First-principles data

r2SCAN+rVV10 run on F–Si(100)(2×1) with one Si–F bond per dimer atom, F atom (bonded to Si of the surface) of reacted hexafluorobutadiene (split into C4F5 (on Si) and F (on Si)), coverage = 0.85/nm2 (remark: other products may be lower) finished: d(F–Si_surf) = 1.59 Å, vertical offset Δz from the highest non-H atom of the pre-adsorption surface = -0.2 Å